Computed values

PBEsol+SOC predicts that triclinic CuAs2O6 (P-1, no. 2) (-2.4% uniaxial deformation along [010]) has a maximum local spin moment of 0.576 μB and a maximum magnitude of the site-projected orbital moment of 0.042 μB.
PBEsol+SOC gives tetragonal RhPt2Cu4Ni (I4/mmm, no. 139) a theoretical band gap of 0.00 eV.
GFN1-xTB (tight binding) gives WCo3Si5 (I-4m2) (+1.6% biaxial strain in the (001) plane) a strain energy E_s of 4.063 meV per atom and a mean in-plane stress (negative in compression) of 2.919 GPa.
PBEsol+D3(BJ) predicts that tetragonal LiHg2TlTe4 (I-42m, no. 121) (remark: doubtful: the gap is so narrow that the bands may be inverted) has a hole effective mass (harmonic mean over directions) of 0.093 mₑ.
DFT (PBEsol) gives tetragonal Y2PdMn3Sn4 (P-4m2, no. 115) (in the unit cell of Y2PdMn3Ga4) a theoretical band gap of 0.00 eV.
DFT (PBEsol) predicts that monoclinic ZrMnO4 (P21/c, no. 14) (external pressure of 6 GPa) (remark: doubtful) has an average electron effective mass of 0.67 mₑ.
DFT (PBEsol) gives tetragonal BaZnCd6 (P4/mmm, no. 123) (ε_biax = +2% in the (110) plane) a density of states within about 0.2 eV of the Fermi energy of 0.472 states/eV per atom, a strain energy E_s of 3.706 meV per atom and a mean in-plane stress (negative in compression) of 1.196 GPa.
r2SCAN meta-GGA predicts that orthorhombic Au2SnBi (Pmmn, no. 59) has a total-energy difference E − E_Cm of -2.84 meV per atom.
PET-OMat-S (machine-learned potential) predicts that AlB2-type niobium diboride (P6/mmm, no. 191) has a volume of 9.3 Å³ per atom.
r2SCAN meta-GGA predicts that monoclinic SbAs3Te6 (P21/m, no. 11) ((001) in-plane biaxial strain of +3.6%, no out-of-plane cell relaxation) has an average electron effective mass of 0.19 mₑ.
TASK predicts that monoclinic Ag2MgSiSeTe3 (Cm, no. 8) (remark: doubtful) has an average electron effective mass of 0.24 mₑ.
DFT (PBEsol) gives monoclinic CaSbO3 (C2/m, no. 12) (in the unit cell of BaSbO3) a theoretical band gap of 1.07 eV.
r2SCAN+rVV10 gives C8H6CrO4 (P-1) (remark: doubtful) an average electron effective mass of 7.08 mₑ.
HSE06 hybrid DFT predicts that NiAs-type aluminium phosphide (ε_biax = -2.25% in the (11-20) plane) has a density of states within about 0.2 eV of the Fermi energy of 0.070 states/eV per atom, a strain energy E_s of 11.93 meV per atom and a mean in-plane stress (negative in compression) of -5.510 GPa.
HSE06 hybrid DFT predicts that TaRuCoGa (F-43m) (-1% biaxial strain in the (111) plane) has a net magnetic moment μ of 0.25 Bohr magnetons per atom.
DFT (PBEsol) gives trigonal Nb5CrC3N3 (P3m1, no. 156) a volume of 10.5 Å³ per atom.
HSE06 hybrid DFT gives monoclinic NbWCu2Al4 (C2, no. 5) a density of states within about 0.4 eV of the Fermi energy of 0.383 states/eV per atom.
r2SCAN+rVV10 gives ZrTi3Co2Ni2Ge4 (Pm) (at 6 GPa) a volume of 13.5 Å³ per atom.
PET-OMat-S (machine-learned potential) predicts that ZrTiCoIn (P4mm) has a K_0 of 114 GPa.
MACE-MPA-0 (machine-learned potential) predicts that monoclinic TlAlPAs (Cm, no. 8) (remark: without LO-TO splitting) has a highest Γ-point phonon frequency of 380 cm-1.
MACE-MPA-0 (machine-learned potential) gives orthorhombic Ti2CrPt (Ama2, no. 40) (remark: not the ground state; without LO-TO splitting) a highest Γ-point phonon frequency of 306 cm-1.
mBEEF gives orthorhombic Pt3Ni3Mg2 (Pmmm, no. 47) a net magnetic moment μ of 0.33 Bohr magnetons per atom.
DFT (PBEsol) gives tetragonal LaNiO2 (P4/mmm, no. 123) (+0.8% uniaxial deformation along [001]) (remark: doubtful) a volume of 12.7 Å³ per atom.
PET-MAD-S 1.6+D3(BJ) (machine-learned potential) gives tetragonal HgAl2Po4 (I-4, no. 82) a volume of 34.8 Å³ per atom.
rigid-ion Morse (force field) predicts that Al2Ti2O7 (Fd-3m) has a volume of 10.0 Å³ per atom.
TPSS gives orthorhombic Ti2NbB4 (Immm, no. 71) a reflectivity at 589 nm of 51.36 %, a 589 nm refractive index of 3.491, an optical constant k at λ = 589 nm of 2.922, a 193 nm refractive index of 2.014 and an optical constant k at λ = 193 nm of 2.322.
DFT (PBEsol) predicts that NiAs-type barium monoxide (P63/mmc, no. 194) (remark: doubtful: two programs disagree under PBEsol) has an optical constant k at λ = 193 nm of 1.294.
r2SCAN meta-GGA gives orthorhombic HfScRu (Pmmm, no. 47) (+0.75% uniaxial deformation along [010]) a volume of 18.8 Å³ per atom.
r2SCAN meta-GGA predicts that tetragonal Gd3HfO (P-4m2, no. 115) has a density of states within about 0.4 eV of the Fermi energy of 0.796 states/eV per atom, a G_H of 42.44 GPa, a modulus of elasticity (Hill average) of 105.4 GPa, a C11 of 103.4 GPa, a C12 of 45.54 GPa and a C13 of 50.99 GPa.
GFN1-xTB (tight binding) predicts that monoclinic VMo3S7Se (Cm, no. 8) ([001] axis strained by -3%, remaining dimensions unchanged) has a density of states within about 0.4 eV of the Fermi energy of 0.549 states/eV per atom.
r2SCAN meta-GGA gives SrAl2TiO6 (R32) (on the lattice of SrAl2ZrO6) a hole effective mass (harmonic mean over directions) of 1.387 mₑ.
DFT (PBEsol) predicts that orthorhombic Ti2MoGe6 (C222, no. 21) (ε_biax = -0.5% in the (001) plane) has a density of states within about 0.2 eV of the Fermi energy of 0.332 states/eV per atom, a strain energy E_s of 0.789 meV per atom and a mean in-plane stress (negative in compression) of -1.713 GPa.